First-principles data

crystal & space group & case & theory & remark & result & experiment \\
\hline
BaCdPF & P4/nmm & - & r²SCAN & the doped crystal may be unstable & EPC constant λ at an n-type doping level of 0.05 electrons/atom (r2SCAN) 0.62; Allen-Dynes logarithmic average frequency ω$_{ln}$ for n-type doping of 0.05 carriers per atom, calculated with r2SCAN 10.1 meV; anisotropic T$_c$ at a doping of 0.05 electrons per atom (r2SCAN) 2.8 K; r2SCAN superconducting transition temperature at a doping of 0.05 electrons per atom 2.5 K & - \\
W$_3$O$_8$ & Pbam & - & r²SCAN+U & - & ΔE$_f$ -2.1 eV/atom & W3O8 (phase not stated): formation enthalpy -2232.2 kJ/mol (298 K) \\
DyRu2B & Pnma & - & r²SCAN & - & bulk modulus K 172 GPa & - \\
Th$_3$N$_4$ (thorium(IV) nitride) & R-3m & - & r²SCAN+rVV10 & - & ΔE$_f$ -1.9 eV/atom & formation enthalpy -1315 kJ/mol (298 K) \\
omega-RhCu$_2$Al$_7$ (1 0 2) surface & - & - & r²SCAN & - & vacuum work function 4.3 eV & - \\
GaPO$_4$ (gallium phosphate) & C222$_1$ & - & r²SCAN & - & maximum zone-center phonon frequency without the nonanalytic correction 1182 cm⁻¹; IR intensity ratio I$_{max}$(770–1250 cm⁻¹)/I$_{total}$(full spectrum) 26 %; integrated molar absorption coefficient of the strongest IR line from 770 to 1250 cm⁻¹ 1037 km/mol per formula unit; summed intensity of all IR-active modes within 770–1250 cm⁻¹ per unit volume 36.41 km/mol per Å³; frequency of the most intense IR-active phonon from 770 to 1250 cm⁻¹ 1058 cm⁻¹ & - \\
MgRh2 & Pnma & start: r²SCAN & G0W0@r²SCAN & - & excited-electron lifetime at 2 eV from one-shot GW 4.1 fs; electron λ$_{inel}$ (2 eV, G₀W₀) 2.7 nm; G0W0 hole lifetime at 2 eV 2.0 fs; inelastic mean free path (IMFP) of 2 eV holes from G₀W₀ 0.5 nm; electron λ$_{inel}$ (5 eV, G₀W₀) 1.68 nm & - \\
Nb$_2$NiSi$_2$ (3 1 1) surface & C2/m & treated as non-magnetic & r²SCAN & - & specific surface energy 2.5 J/m² & - \\
Ba$_5$La$_3$Te$_8$ & R-3m & - & r²SCAN+rVV10 & - & total magnetic moment per atom 0.0 μB per atom & - \\
Sb4Te2Se & R-3m & - & r²SCAN+rVV10 & - & shear modulus 21 GPa; Young's modulus E 51 GPa & - \\
ZrIn & P4/mmm & - & r²SCAN & - & density 7.79 g cm⁻³; energy above the lowest-energy combination of other phases -34 meV per atom; E$_{coh}$ 4.47 eV/atom; DOS(E$_F$) 0.58 per eV per atom & - \\
AgZn$_3$InS$_5$ & P1 & - & Boltzmann equation in r²SCAN & - & fraction of the phonon thermal conductivity carried by interband tunneling at 300 K (r2SCAN BTE) 3.92 %; ratio of κ$_L$ in the most conductive direction to that in the least conductive at 300 K (Boltzmann transport, r²SCAN) 1.19; 300 K lattice thermal conductivity (LTC) in the lowest-κ direction from r2SCAN Boltzmann transport calculations 3.62 W/mK; mean phonon Γ/ω at 300 K (r2SCAN BTE) 1.81 %; κ$_l$,avg (300 K, phonon BTE, r2SCAN) 3.89 W/mK & - \\
α-MoSi2 & I4/mmm & - & r²SCAN & - & density 6.30 g cm⁻³; energy above the lowest-energy combination of other phases -149 meV per atom; E$_{coh}$ 5.46 eV/atom; DOS(E$_F$) 0.07 per eV per atom & density 6.3 g/cm³ (theoretical (full) density) \\
Hg$_2$SnSe$_4$ & I-4 & - & r²SCAN+rVV10 & - & shear modulus 16 GPa; Young's modulus E 41 GPa & - \\
Ag$_2$MgGeTe$_4$ & I-4 & temperature: 600, carriers: electrons, doping: 19 & AMSET, without screening, in r²SCAN with spin-orbit coupling & - & AMSET thermopower at n = 10¹⁹ cm⁻³ and T = 600 K -316 uV/K & - \\
pyrophanite (manganese titanate) & R-3 & - & r²SCAN+U & - & shear modulus 69 GPa; Young's modulus E 183 GPa & - \\
Cu2MgSiSe4 & Pmn21 & - & DD-r²SCANH with spin-orbit coupling & - & theoretical band gap 2.3 eV & - \\
Rb2HfO3 & Pnma & temperature: 300 & r²SCAN & - & c-axis phonon thermal conductivity κ$_{ph}$ at T = 300 K (Boltzmann transport equation, r²SCAN meta-GGA) 0.75 W/mK & - \\
Mg$_2$HfO$_4$ (1 0 0) surface & C2/m & - & r²SCAN & - & valence band maximum below the vacuum level 6.6 eV & - \\
RhAsS & P2$_1$3 & carriers: electrons & HSE06 & - & m$_e$* (HSE06, lightest direction) 1.61 m₀; m$_e$* (HSE06, heaviest direction) 1.61 m₀; assured DOS mass m$_d$* for electrons from HSE06 2.19 m₀; n-type Fermi surface complexity factor N$_v$*K* from HSE06 7; assured electron Fermi-surface complexity factor N$_v$*K* at the HSE06 level 3.7; smallest HSE06-calculated vertical energy difference between the electron band and the next band near the CB edge 0.00 eV & - \\
NiAs-type IrSn & - & - & Eliashberg theory (on r²SCAN's linear response, with PBEsol's spin-orbit correction) & - & Sommerfeld constant from r2SCAN with any spin-orbit coupling correction included 2.69 mJ/(mol K²); anisotropic Eliashberg Tc with the r2SCAN functional (incl. SOC correction, if any) 0.0 K; electron-phonon coupling parameter λ$_{el}$-ph 0.39; superconducting critical temperature T$_c$ from the isotropic Eliashberg equations 0.0 K; λ$_{ep}$⟨(ħω)²⟩ in r²SCAN, including any correction for spin–orbit coupling 59 meV²; α²F-weighted log-average phonon energy from r2SCAN, including any correction for SOC 9.7 meV & - \\
Sr$_4$BiNTe & P4/nmm & temperature: 600, bands: hse06, carriers: holes, doping: 19 & r²SCAN's bands fitted to HSE06's (with spin-orbit coupling) & - & band-gap energy of the bands employed, from HSE06 with spin-orbit coupling (SOC) 1.03 eV & - \\
Sr$_3$CaMn$_2$FeO$_{10}$ & I4mm & - & r²SCAN & the magnetic order is undecided & total magnetic moment per atom 0.1 μB per atom & - \\
Mg$_2$ScO$_3$ & Immm & - & linear response in PBEsol & - & electron-phonon coupling parameter λ$_{el}$-ph 0.25 & - \\
Dy$_3$CrO$_6$ & R-3 & - & r²SCAN+U & - & density 7.88 g cm⁻³; energy above the lowest-energy combination of other phases 31 meV per atom & - \\
ordered SnTe$_{0.5}$S$_{0.5}$ (1 0 1) surface & P2$_1$/m & - & r²SCAN+rVV10 & perhaps lowered by a distortion & specific surface energy 0.3 J/m² & - \\
NaBa4Cd3 & Pmmm & - & r²SCAN & - & total magnetic moment per atom 0.0 μB per atom & - \\
La3GaO6 & Cmc21 & - & strained cells' levels (r²SCAN, without spin-orbit coupling) & - & electron DP constant 1.5 eV & - \\
ZrTi$_2$Sb (1 3 1) surface & Cmcm & - & r²SCAN & - & vacuum work function 4.0 eV & - \\
GdGaCl & P-3m1 & - & HSE06 & - & theoretical band gap 0.1 eV & - \\
wurtz-kesterite Li$_2$ZnSnS$_4$ & - & - & r²SCAN+rVV10 & - & LTC in the direction of easiest heat flow at 300 K from the phonon Boltzmann equation at the r2SCAN level 8.58 W/mK & - \\
AgZnInTe3 & Cm & - & HSE06 & - & theoretical band gap 1.0 eV & - \\